Simulation summary

One impact of a neutral 5 eV H atom on bare m-HfO<sub>2</sub>(-111) surface (target at 0 K, bombarded at normal incidence, line of incidence 0.80 Å from O (1.2 Å below the surface) and 1.59 Å from Hf (1.2 Å below), depth zero at the highest host atom, negative on the vacuum side) was studied in r2SCAN molecular dynamics (remark: the total energy wasn't well conserved; one trajectory, not a mean), where its instantaneous projectile kinetic energy (t = 14.6 fs) equals 3.14 eV, its instantaneous projectile kinetic energy (t = 17.1 fs) equals 3.29 eV, its instantaneous projectile kinetic energy (t = 31.1 fs) equals 0.42 eV, its instantaneous projectile kinetic energy (t = 46.7 fs) equals 2.10 eV, its instantaneous projectile kinetic energy (t = 87.5 fs) equals 1.31 eV and its instantaneous projectile kinetic energy (t = 152.1 fs) equals 0.96 eV.